{"formula": "CuAlSeS", "sg": "Pm", "xc": "optPBE-vdW", "remark": "doubtful", "hole effective mass mh* harmonically averaged over directions [m₀]": 1.046}
{"formula": "Ba₂Sr₂SbBr₅", "sg": "Immm", "xc": "DFT-PBEsol", "hole effective mass mh* harmonically averaged over directions [m₀]": 0.545, "G_Hill [GPa]": 11.91, "isotropic Young's modulus in the Voigt–Reuss–Hill (VRH) scheme [GPa]": 30.64, "largest normal-mode wavenumber at the simulation cell's Brillouin-zone center [cm⁻¹]": 142.4, "excess enthalpy over a mechanical mixture of C2/m Sr₄SbBr₅ and C2/m Ba₄SbBr₅ [meV/atom]": -19.38, "νH": 0.287}
{"formula": "ZrSiC₂", "sg": "P3m1", "xc": "DFT (LDA)", "hole effective mass mh* harmonically averaged over directions [m₀]": 0.371}
{"formula": "NaLi2BiCl6", "sg": "R3", "xc": "TASK", "hole effective mass mh* harmonically averaged over directions [m₀]": 3.240}
{"formula": "PbMn₂I₆", "sg": "C2/m", "xc": "rVV10", "remark": "doubtful", "hole effective mass mh* harmonically averaged over directions [m₀]": 1.365}
{"formula": "HgPb₂I₂Cl₂", "sg": "Cm", "xc": "DFT-PBEsol", "hole effective mass mh* harmonically averaged over directions [m₀]": 0.380, "G_Hill [GPa]": 5.50, "isotropic Young's modulus in the Voigt–Reuss–Hill (VRH) scheme [GPa]": 14.24, "largest normal-mode wavenumber at the simulation cell's Brillouin-zone center [cm⁻¹]": 178.4, "νH": 0.294, "longitudinal sound speed in the polycrystalline material [km s⁻¹]": 1.768}
{"formula": "CsClF6", "sg": "R-3", "xc": "DFT (LDA)", "hole effective mass mh* harmonically averaged over directions [m₀]": 3.039}
{"formula": "Rb2LiTlI4", "sg": "P2/m", "xc": "DFT-PBEsol", "hole effective mass mh* harmonically averaged over directions [m₀]": 0.909, "G_Hill [GPa]": 6.50, "isotropic Young's modulus in the Voigt–Reuss–Hill (VRH) scheme [GPa]": 17.00, "νH": 0.308, "longitudinal sound speed in the polycrystalline material [km s⁻¹]": 2.274}
{"formula": "Ge₂PtSe₂S₄", "sg": "Cm", "xc": "r2SCAN-L", "hole effective mass mh* harmonically averaged over directions [m₀]": 0.585}
{"formula": "Te₄Sb₃AsSe₂", "sg": "Cm", "xc": "optPBE-vdW", "remark": "doubtful: the gap is so narrow that the bands may be inverted", "hole effective mass mh* harmonically averaged over directions [m₀]": 0.274}
{"formula": "Mg₃PbSe₄", "sg": "Pmmm", "xc": "DFT-PBEsol", "hole effective mass mh* harmonically averaged over directions [m₀]": 0.272, "G_Hill [GPa]": 35.67, "isotropic Young's modulus in the Voigt–Reuss–Hill (VRH) scheme [GPa]": 89.47, "νH": 0.254, "longitudinal sound speed in the polycrystalline material [km s⁻¹]": 4.449}
{"formula": "AlGaTe3", "sg": "Cc", "xc": "LMBJ", "hole effective mass mh* harmonically averaged over directions [m₀]": 0.692}
{"formula": "Cs₂K₂OIBr", "sg": "I4mm", "xc": "DFT-r2SCAN", "remark": "doubtful", "hole effective mass mh* harmonically averaged over directions [m₀]": 2.312}
{"formula": "LiScPb₂O₆", "sg": "R3", "xc": "r2SCAN+rVV10", "remark": "doubtful", "hole effective mass mh* harmonically averaged over directions [m₀]": 2.734}
{"formula": "Ag₂ZnSiS₂Se₂", "sg": "C2", "xc": "TASK", "hole effective mass mh* harmonically averaged over directions [m₀]": 1.121}
{"formula": "Rb₂TlPO₄", "sg": "Imm2", "xc": "DFT-r2SCAN", "remark": "doubtful", "hole effective mass mh* harmonically averaged over directions [m₀]": 1.705}